Calculated properties

| Compound | Space group | System | Theory | Result | expt. |
|---|---|---|---|---|---|
| PtAuTe2 | R3m | - | r2SCAN+D4 | density 11.39 g/cm³; energy above competing phases 140 meV/atom; states at Fermi level 0.41 per eV per atom | - |
| Cu2SrO4 | Fmmm, #69 | - | r2SCAN+U | density 4.76 g/cm³; energy above competing phases 20 meV/atom | - |
| TiNbTe4 | P2/c | - | r2SCAN+D4 | density 6.48 g/cm³; energy above competing phases 23 meV/atom; states at Fermi level 0.39 per eV per atom | - |
| K2Ge2TaNbO10 | Pc, #7 | - | r²SCAN | density 4.39 g/cm³; energy above competing phases 1 meV/atom; cohesive energy 5.73 eV/atom | - |
| La5Rh3 | I-4 | - | r²SCAN | density 7.31 g/cm³; energy above competing phases -12 meV/atom; cohesive energy 5.18 eV/atom; states at Fermi level 0.65 per eV per atom | - |
| MgBaSi | P4/nmm, #129 | - | r2SCAN+rVV10 | density 3.75 g/cm³; energy above competing phases -95 meV/atom; cohesive energy 3.45 eV/atom; states at Fermi level 0.09 per eV per atom | density = 3.76 g/cm³ (anti-PbFCl type, from cell volume, X-ray) |
| Mo4Sc3LuC8 | P-3m1, #164 | - | r²SCAN | density 7.26 g/cm³; energy above competing phases 25 meV/atom; cohesive energy 6.66 eV/atom; states at Fermi level 0.63 per eV per atom | - |
| Al2In2ZnHg3Cs4Te12 | C2/c, #15 | - | r²SCAN | density 5.26 g/cm³; energy above competing phases 0 meV/atom; cohesive energy 2.62 eV/atom | - |
| SiC | R-3m, #166 | - | r²SCAN | density 1.82 g/cm³; energy above competing phases 849 meV/atom; cohesive energy 5.59 eV/atom | SiC (moissanite (hexagonal), P63mc): density = 3.2 g/cm³; SiC (phase not stated): cohesive energy = 283 kcal/mol (heat of vaporization) |
| TcIrMg2O6 | Pc, #7 | - | r²SCAN | density 6.89 g/cm³; cohesive energy 5.29 eV/atom; states at Fermi level 0.257 per eV per atom | - |
| NdTh4As5 | I4/m | - | r2SCAN+rVV10 | density 8.91 g/cm³; energy above competing phases -1 meV/atom; states at Fermi level 0.54 per eV per atom | - |
| Ga2PtIr2TaHf2Li3Si | Cm, #8 | - | r²SCAN | density 12.24 g/cm³; energy above competing phases 4 meV/atom; cohesive energy 5.44 eV/atom | - |
| fluorite-type PbO2 | - | - | r²SCAN | density 10.51 g/cm³; energy above competing phases 118 meV/atom; cohesive energy 3.64 eV/atom; states at Fermi level 0.13 per eV per atom | PbO2 (P42/mnm): cohesive energy = 970.7 kJ/mol (298 K); PbO2 (phase not stated): density = 9.375 g/cm³ (tetragonal) |
| Re2TaTi | Fm-3m, #225 | - | GGA-PBEsol | density 16.27 g/cm³; energy above competing phases -11 meV/atom; states at Fermi level 0.50 per eV per atom | - |
| Bi7Pt10O24 | P1 | - | r²SCAN | density 11.71 g/cm³; states at Fermi level 0.377 per eV per atom | - |
| AgLi2Sb | F-43m, #216 | - | r2SCAN+rVV10 | density 5.67 g/cm³; cohesive energy 2.79 eV/atom | - |
| Sc4YNd2CaTe8 | C2/m, #12 | treated as non-magnetic | r²SCAN | density 5.93 g/cm³; states at Fermi level 0.673 per eV per atom | - |
| Cu4Mn13Al11Te32 | P-4 | - | r2SCAN+rVV10 | density 4.93 g/cm³; energy above competing phases 33 meV/atom; states at Fermi level 0.24 per eV per atom | - |
| NbSI3 | C2, #5 | - | r2SCAN+D4 | density 4.58 g/cm³ | - |
| Sn2SrAs2 | R-3m, #166 | - | r²SCAN | density 5.62 g/cm³; energy above competing phases -22 meV/atom; cohesive energy 3.43 eV/atom; states at Fermi level 0.012 per eV per atom | - |
| SnPb3Ge4Te8 | Cm, #8 | - | r2SCAN+rVV10 | density 7.05 g/cm³; energy above competing phases 41 meV/atom; cohesive energy 3.28 eV/atom | - |
| TaScN2 | P63/mmc, #194 | - | r²SCAN | density 9.81 g/cm³; states at Fermi level 0.007 per eV per atom | - |
| ZnSe | P4/nmm, #129 | - | optB86b-vdW | density 5.37 g/cm³; energy above competing phases 166 meV/atom | ZnSe (cubic, F-43m): density = 5.262 g/cm³ (single crystal, 298 K) |
| Co2MgLa6 | Immm, #71 | - | r²SCAN | density 6.13 g/cm³; energy above competing phases 33 meV/atom; cohesive energy 3.90 eV/atom; states at Fermi level 1.13 per eV per atom | - |
| ZrSc4P5 | P63/mmc, #194 | - | r²SCAN | density 3.76 g/cm³; energy above competing phases 22 meV/atom; cohesive energy 5.53 eV/atom; states at Fermi level 0.21 per eV per atom | - |
| CuTeCl5 | P4/n, #85 | - | r2SCAN+U+rVV10 | density 3.48 g/cm³; energy above competing phases 34 meV/atom | - |
| PtBa8Te5 | R-3m, #166 | - | r2SCAN+rVV10 | density 4.98 g/cm³; energy above competing phases 53 meV/atom; cohesive energy 4.21 eV/atom; states at Fermi level 0.41 per eV per atom | - |
| ReB2-type RuB2 | - | - | HSE06+D3 | density 7.97 g/cm³; energy above competing phases 26 meV/atom | RuB2 (Pmmn): density = 7.567 g/cm³ (X-ray) |
| AlK5O4 | Pbca, #61 | - | r²SCAN | density 2.67 g/cm³; energy above competing phases 42 meV/atom; cohesive energy 3.77 eV/atom | - |
| VAgCaO4 | Pnma, #62 | - | r²SCAN | density 4.50 g/cm³; energy above competing phases -11 meV/atom; cohesive energy 5.41 eV/atom | - |
| DyScHg2 | Fm-3m | - | r²SCAN | density 10.85 g/cm³; energy above competing phases 8 meV/atom; states at Fermi level 0.81 per eV per atom | - |
| Tc2Y | Fd-3m, #227 | treated as non-magnetic | r²SCAN | density 8.57 g/cm³; cohesive energy 5.69 eV/atom; states at Fermi level 1.132 per eV per atom | - |